Calculated properties

amorphous SiO$_{2}$ film surface with an areal OH density of 4.1/nm², reaction O-H* + Hf(NMe2)4 → O-Hf(NMe2)3* + HNMe2 (Hf(NMe2)4 = tetrakis(dimethylamido)hafnium) at a full inhibitor layer of butanoic acid (bound by nPrCOOH + OH* → C4H7O2* + H2O; 3.4 per nm²), at a gas pressure of 10 Pa, in a 1.45 nm² simulation cell | transition-state theory on HSE06-D3(BJ)//r²SCAN+rVV10 (remark: not checked against measurements; an unconfirmed saddle; one patch of a glass that a learned potential made; the slab has a lower form; with estimated vibrations) | E$_{a}$(from adsorbed state, 250 °C) in the Arrhenius rate law 1.40 eV | log k (base 10, k in s⁻¹) for the surface reaction from the adsorbed state at 250 °C -3.4 | base-10 logarithm of the reverse rate coefficient in s⁻¹ at 250 °C 4.0 | log10 of the reactive uptake coefficient at 250 °C -15.5
interstitial O in amorphous In-Zn oxide (In:Zn = 1:1), at a site where it rests at charge 0 as a peroxide ion, with O bonded to Zn at 2.04 Å, In at 2.19 Å, In at 2.21 Å, and O bonded to Zn at 2.16 Å, In at 2.23 Å, Fermi level at the conduction band minimum, against ½O2 | HISS (remark: a learned potential made the glass; not checked against measurements, and a related check on crystals missed; one site in one model) | E^f (q = 0) 0.78 eV | E^f (q = -2) -1.18 eV
wurtzite AlN co-doped with Mg (16.7% of cation sites) and Ta (8.33% of cation sites), film orientation (0001), biaxial strain +2%, one Al$_{36}$Mg$_{8}$Ta$_{4}$N$_{48}$ SQS, switching path: uniform, via layered hexagonal | DFT-LDA (remark: not checked against measurements) | ferroelectric switching energy barrier 146.4 meV per formula unit | ΔE between final and initial polarization states, E$_{final}$ − E$_{initial}$, with dopants kept on their original sites 6.1 meV per formula unit | switched charge density along c divided by two (P$_{s}$) 115.9 μC/cm2
gas-phase dissociative ionization e⁻ + MoF5(NHtBu) → MoF4(NHtBu) + F⁺ + 2 e⁻ | ωB97M-V//ωB97X-D3(BJ) (remark: not checked against measurements) | reaction threshold energy from thermochemistry at 0 K 20.50 eV
regular Al–O linkage near the interface of an amorphous Al$_{2}$O$_{3}$ film on a bixbyite In$_{2}$O$_{3}$(001) surface, 2.8 Å into the amorphous Al2O3 from interface 1, total charge 0, reaction: Al-O + H2 → Al-H + H-O | HSE06 + transition-state theory with a kT/h prefactor (remark: one path at one site in one model; the bonds that change differ from those named; not checked against measurements) | log10(k$_{forward}$ [s⁻¹]), ZPE included, at 125 °C 2.9 | log10(k$_{forward}$ [s⁻¹]), ZPE included, at 400 °C 7.2 | decadic logarithm of the ZPVE-corrected rate constant of the reverse reaction in s⁻¹ at 125 °C 5.8 | decadic logarithm of the ZPVE-corrected rate constant of the reverse reaction in s⁻¹ at 400 °C 9.0
Si3Ge (P-4m2) with C on 0.694% of the Si sites (2.5×10²⁰ cm⁻³), ordered alloy, periodic array of neutral dopants, site beside 4 Si, at the undoped r2SCAN lattice, site symmetry -42m, no spin-orbit coupling | LAK on r²SCAN geometries (remark: not checked against measurements; another form is close in energy, and other methods may prefer it) | impurity potential seen by electrons 0.18 eV from E$_{C}$ at a crystal momentum transfer of 0.38 Å⁻¹ (rms matrix element × V$_{cell}$) 33 eV Å³
atomic H adsorbed on Si(100)-(2×1), with one NH2 and one H on each dimer, and every NH2 on the same side of the row, coverage 0.85 per nm² | r²SCAN+rVV10 (remark: a self-trapped state could be lower; the gap nearly closes, so it's sensitive to the cell and method) | change in nonlocal dispersion energy on adsorption -0.06 eV | zero-point energy change upon adsorption (ΔZPE) 0.34 eV | highest harmonic wavenumber of the adsorbate 3369 cm-1
amorphous Ga-Zn oxide (Ga:Zn = 1:5), Zn atom (bonded to 3 O; 3.36 Å from the defect) at interstitial H (charge +1; as a hydroxyl; nearest metals Zn at 2.3 Å, Zn at 2.4 Å, Zn at 2.5 Å, Zn at 2.7 Å and Zn at 2.7 Å) | r2SCAN meta-GGA (remark: such values missed their lab check; a learned potential made the glass; includes a lasting rearrangement of the glass) | ⁶⁷Zn quadrupole coupling C_Q (eQV_zz/h) 53.0 MHz | η (EFG) 0.37
InGaZnO$_{4}$ in the amorphous phase, In atom (bonded to 6 O; 3.66 Å from the defect) at an O vacancy holding one H (charge +1; as H on metal; the missing O was bonded to 2 Ga and 1 Zn; nearest metals Zn at 2.2 Å, Ga at 2.2 Å, Ga at 2.4 Å, Zn at 2.8 Å and Ga at 3.2 Å) | HSE06 on r²SCAN geometries (remark: such values missed their lab check, which had only other elements; a learned potential made the glass) | nuclear quadrupole interaction constant C_Q(¹¹⁵In) 208 MHz
HfZrO4 [Pc], N on O's site next to a vacancy of O, polar orthorhombic phase, Hf and Zr in alternate (001) planes, charge +3, on the O site with 2 Hf at 2.04 to 2.14 Å and 1 Zr at 2.17 Å and the O site with 2 Zr at 2.03 to 2.16 Å and 1 Hf at 2.13 Å, atom: O with 1 N at 1.51 Å, 1 Hf at 2.15 Å and 2 Zr at 2.18 to 2.23 Å, 1.5 Å from the defect | r2SCAN meta-GGA | O Bader charge q (ground state) -0.95 e | O Bader charge variation ΔQ with respect to the perfect lattice 0.37 e
reaction Ti(N(CH3)2)3(NH2)(Cp)* → Ti(N(CH3)2)3(Cp)* + NH2* on N/Ti-terminated TiN(100) | harmonic transition-state theory on RPBE//rev-vdW-DF2 | log10(k$_{f}$/s⁻¹) at 200 °C 13.0 | log10(k$_{f}$/s⁻¹) at 300 °C 13.1 | log10(k$_{f}$/s⁻¹) at 400 °C 13.1 | base-10 logarithm of the per-site reverse rate constant in s⁻¹ at 300 °C and unit coverages 0.5
decomposition CH$_{3}$CH$_{2}$NHCH$_{3}$* → CH$_{3}$CHNHCH$_{3}$* + H* over Ni-terminated δ-Ni$_{2}$Si(100), indexed with b < a < c | r²SCAN+rVV10//rev-vdW-DF2 (remark: not checked against measurements) | reaction energy with each species adsorbed separately 0.46 eV
a-InGaZnO (In:Ga:Zn = 1:1:2), Ga atom (bonded to 5 O at 1.84 to 2.19 Å), defect-free, melt-quenched sample 3 | r2SCAN meta-GGA (remark: such values missed their lab check; a learned potential made the glass) | ⁷¹Ga C_Q -19.9 MHz | η (EFG) 0.89
aqueous complexation reaction [Al(H$_{2}$O)$_{6}$]³⁺ + C$_{2}$H$_{3}$O$_{3}$⁻ = [Al(C$_{2}$H$_{3}$O$_{3}$)(H$_{2}$O)$_{4}$]²⁺ + 2 H$_{2}$O, ligand, in any protonation state: glycolate | ωB97M-V/SMD//B3LYP-D4 with 12 explicit outer waters (remark: this method missed its lab check; the method's mean absolute error on like measurements is 1.8 log units) | log10 of the stability constant at 25 °C 5.5 | standard Gibbs free energy change for the reaction at 25 °C -31.2 kJ/mol
one F atom replacing one O atom in a-Ga$_{2}$O$_{3}$, in place of an O atom that had three Ga nearest neighbors at 1.90, 1.90 and 1.98 Å | HISS (remark: a learned potential made the glass; not checked against measurements; one site in one model) | reaction energy for filling the oxygen vacancy with ½F$_{2}$ (charge state 0 → +1, Fermi level at the CBM, negative if favorable) -3.55 eV | reaction energy for filling the oxygen vacancy with ½F$_{2}$ (charge state +2 → +1, Fermi level at the CBM, negative if favorable) -5.63 eV
ZrO$_{2}$ in the monoclinic P21/c phase, Sc substituting on 3.12% of cation sites and Cl on 1.56% of anion sites, zero external stress, random alloy modelled by one Zr$_{31}$ScO$_{63}$Cl SQS | r²SCAN+rVV10 | mean static dielectric constant at fixed strain 20.2 | lowest principal static dielectric constant at constant strain 16.5 | intermediate principal clamped static permittivity ε^S 21.2 | highest principal static relative permittivity at constant strain 22.8